## SrHf15O31 [P1]
r2SCAN results
density ρ: 9.59 g/cm3
formation energy ΔE<sub>cp</sub> relative to the most competing phases: 69 meV atom⁻¹
cohesive energy per atom: 7.66 eV per atom

## tetragonal LiTiO<sub>2</sub> [I4<sub>1</sub>/amd, no. 141]
r2SCAN results
resistivity–mean free path product: 22.0 10⁻¹⁶ Ω m²
ρλ along the best axis: 17.6 10⁻¹⁶ Ω m²
resistivity times electron mean free path along the axis where the product is largest: 44.2 10⁻¹⁶ Ω m²
current spin polarisation (positive for majority spin): 0.00 %